{"formula": "Fe4NiPd3B8", "sg": "Cm", "xc": "revPBE", "energy of mixing from FeNiB2 and FePdB2 in the Pmn21 structure [meV/atom]": 17.78}
{"formula": "L12 Pt3Ga", "sg": "Pm-3m", "xc": "revTPSS", "calculated band gap [eV]": 0.00}
{"formula": "Ta2S5 (tantalum sulfide)", "sg": "Pmmn, no. 59", "case": "(010) slab, 7.3 Å film", "xc": "PW91", "remark": "doubtful: it includes the strain energy of another functional's geometry", "surface energy [J/m2]": 0.49}
{"formula": "(001) baddeleyite-type TaNO surface", "case": "10.2 Å film", "xc": "r²SCAN", "remark": "doubtful: it includes the strain energy of another functional's geometry", "surface energy [J/m2]": 1.82}
{"formula": "Al4AsP3", "sg": "P-43m, no. 215", "xc": "GW (G0W0 from PBEsol)", "calculated band gap [eV]": 1.89}
{"formula": "2H-MoS2", "sg": "P63/mmc", "case": "Fe substituting for Mo, 1 in 8", "xc": "DFT-LDA", "remark": "doubtful", "net spin moment of the cell [μB]": 2}
{"formula": "LCO (LiCoO2)", "sg": "P4/mmm, no. 123", "case": "(110) slab, 4.2 Å film", "xc": "GGA-PBE", "mean distance to the nearest neighbour [Å]": 1.899, "distance between the film's outermost nuclei [Å]": 2.540, "shortest distance between two atoms [Å]": 1.899}
{"formula": "Ge9Si", "sg": "R3m", "case": "P substituting for Si, 1 in 4", "xc": "GFN1-xTB (tight binding)", "calculated gap between filled and empty levels [eV]": 0.000}